Calculated properties

Compound & Symmetry & Method & Remark & Energy of dissociatively adsorbed H$_{2}$O with adjacent fragments, using the r²SCAN functional [eV] \\
\hline
Hf$_{3}$Si$_{2}$N$_{6}$(0001) surface & R-3m & r²SCAN & on (0001), O next to Si, H to N & -1.73 \\
ordered W$_{0.875}$Mo$_{0.125}$(1 1 0) surface & Im-3m & r²SCAN & on the W3Mo side of (110), O next to Mo and W, H to W & -2.00 \\